[r²SCAN] Ba5Ta24O63(BO3) in P1 (remark: the magnetic order is undecided): maximum local moment m_max = 0.06 μ_B, spontaneous magnetization = 0.01 T, Fermi-level spin polarization magnitude = 35 %